Calculated properties

[r2SCAN] PuPtGe (space group Imm2): unsigned on-site spin magnetic moment (Pu, w/ SOC) = 4.61 Bohr magnetons
[r2SCAN] Ti5ZnAl3 (space group P63/mcm): mean atomic volume = 16.2 Å^3/atom
[r2SCAN] VCrRu (space group Amm2, #38): average Bader charge of V = 0.91 e, average Bader charge of Cr = 0.26 e, average Bader charge of Ru = -1.17 e
[r2SCAN] LaRh₃Ge₂ (space group P6/mmm, #191) (remark: metallic, and in good metals electrons carry most of the heat): ratio of bulk modulus to shear modulus = 1.87, longitudinal acoustic velocity = 5.46 km s⁻¹, shear-wave speed c_s = 3.05 km s⁻¹, mean sound speed = 3.40 km s⁻¹, θ_D = 390 K, amorphous limit of the lattice thermal conductivity = 0.96 W/m·K
[r2SCAN] SrCuZnAl (space group R3m, #160): Sr-site V_zz = -5.86 ×10²¹ V/m², EFG asymmetry parameter η at the Sr site = 0.00, absolute value of the nuclear quadrupole coupling constant of strontium = 43.2 MHz, highest Sr NQR frequency = 7.20 MHz, Cu-site V_zz = 4.10 ×10²¹ V/m², EFG asymmetry parameter η at the Cu site = 0.00
[r2SCAN] YPt₂AlSi (space group P4/nmm, #129): absorptive part of the interband relative permittivity at 3 eV = 6.8, absorptive part of the interband relative permittivity at 5 eV = 8.6
[r2SCAN] Ag₂SnAsSe₄ (space group P1, #1): elastic stiffness constant C11 = 47.9 GPa, elastic stiffness constant C12 = 32.5 GPa, elastic stiffness constant C13 = 24.6 GPa, elastic stiffness constant C22 = 66.3 GPa, elastic stiffness constant C23 = 29.2 GPa, elastic stiffness constant C33 = 63.7 GPa
[r²SCAN shifted to the HSE06 gap] LiAcBe₂H₈ (space group P-3, #147): n(0) = 1.89, high-frequency dielectric constant = 3.57, refractive index at 589 nm = 1.94, Δn(λ → ∞) = 0.007, birefringence Δn at 589 nm = 0.004, V-number = 25